crystal	space group	system	theory	remark	result
tetragonal MgZr3	I4/mmm	+1.5% (001) biaxial strain	LDA	doubtful	mean carrier speed at the Fermi energy 2.361 10⁵ m/s
hexagonal IrCu3	P-6m2	-	HSE06	doubtful	mean carrier speed at the Fermi energy 7.529 10⁵ m/s
SrLa2Au	P4mm	-	SG4	doubtful	mean carrier speed at the Fermi energy 2.413 10⁵ m/s
tetragonal TaZn2Al	P4/mmm	-	OFR2	doubtful	mean carrier speed at the Fermi energy 7.174 10⁵ m/s
tetragonal Hf2PdAg	P4/mmm	using the Lu2PdAg cell parameters	LDA+U	doubtful	mean carrier speed at the Fermi energy 3.181 10⁵ m/s
orthorhombic ZrAu2In	Pmmm	-	LDA (VWN)	doubtful	mean carrier speed at the Fermi energy 5.821 10⁵ m/s
1T-PdSe2	P-3m1	-	LDA	doubtful	mean carrier speed at the Fermi energy 5.877 10⁵ m/s
trigonal CV2	P-3m1	uniaxial strain ∥ [11-20]: -1.2%	PBEsol	doubtful	mean carrier speed at the Fermi energy 2.129 10⁵ m/s
RhPt2Zn	Cmmm	-4.5% biaxial strain in the (001) plane	HSE06	-	mean carrier speed at the Fermi energy 5.682 10⁵ m/s; strain energy per atom 74.93 meV per atom; ⟨σ_∥⟩ (tension positive) -19.55 GPa
β-ZrSi	Cmcm	uniaxial strain ∥ [010]: -1.2%	LDA	doubtful	mean carrier speed at the Fermi energy 4.519 10⁵ m/s
tetragonal Sc2RuPd	P4/mmm	using the Sc2RuNi cell parameters	AM05	doubtful	mean carrier speed at the Fermi energy 4.777 10⁵ m/s
hexagonal BaLa	P-6m2	-	r2SCAN	doubtful	mean carrier speed at the Fermi energy 2.121 10⁵ m/s
Pd3Cd	Pm-3m	-	rev-vdW-DF2	doubtful	mean carrier speed at the Fermi energy 3.277 10⁵ m/s
hexagonal BaY	P6_3/mmc	-	WC	doubtful	mean carrier speed at the Fermi energy 2.495 10⁵ m/s
tetragonal AuSn2In	I4/mmm	using the AuAg2In cell parameters	LDA (VWN)	doubtful	mean carrier speed at the Fermi energy 14.01 10⁵ m/s
cubic Bi2Pt	Fm-3m	-	LDA	doubtful	mean carrier speed at the Fermi energy 8.006 10⁵ m/s
rhombohedral TaS2	R-3m	shear strain of +6.75% between the [11-20] and [1-100] directions	HSE06+D3(BJ)	-	mean carrier speed at the Fermi energy 6.871 10⁵ m/s; strain energy per atom 20.42 meV per atom; shear stress component 4.957 GPa
tetragonal ZrPtCu2	P4/mmm	-	PBEsol	doubtful	mean carrier speed at the Fermi energy 2.694 10⁵ m/s
HfTiMoAu	P4mm	-	optB88-vdW	-	mean carrier speed at the Fermi energy 3.853 10⁵ m/s
kotulskite (PdTe)	-	uniaxial strain ∥ [0001]: -0.75%	r2SCAN+SOC	doubtful	mean carrier speed at the Fermi energy 5.353 10⁵ m/s
cubic RuIrGa2	Fm-3m	-	vdW-DF-C09	doubtful	mean carrier speed at the Fermi energy 7.138 10⁵ m/s
tetragonal TiHf2Ga	P4/mmm	using the TiNb2Ga cell parameters	r2SCAN+SOC	doubtful	mean carrier speed at the Fermi energy 2.312 10⁵ m/s
RuCu3	P-6m2	-	vdW-DF-C09	doubtful	mean carrier speed at the Fermi energy 4.549 10⁵ m/s
tetragonal Ni2CuGa	P4/mmm	-	HSEsol	doubtful	mean carrier speed at the Fermi energy 5.843 10⁵ m/s
hcp Ca	-	-	HSE06	-	mean carrier speed at the Fermi energy 5.711 10⁵ m/s
hcp Rh	P6_3/mmc	at p = 4 GPa	PBEsol	doubtful	mean carrier speed at the Fermi energy 3.973 10⁵ m/s
tetragonal Zr2AgCd	P4/mmm	using the Zr2AgZn cell parameters	PBEsol	-	mean carrier speed at the Fermi energy 3.899 10⁵ m/s
tetragonal ScNb2Zn	P4/mmm	-	LAK	doubtful	mean carrier speed at the Fermi energy 2.637 10⁵ m/s
Zn3Cd	Pm-3m	-	r2SCAN+rVV10+SOC	doubtful	mean carrier speed at the Fermi energy 13.37 10⁵ m/s
cubic Al2ScZn	F-43m	-	WC	doubtful	mean carrier speed at the Fermi energy 5.994 10⁵ m/s
cubic La3Sn	Pm-3m	-	mTASK	doubtful	mean carrier speed at the Fermi energy 4.082 10⁵ m/s
rhombohedral CaZnSi2	R-3m	-	AM05	-	mean carrier speed at the Fermi energy 7.194 10⁵ m/s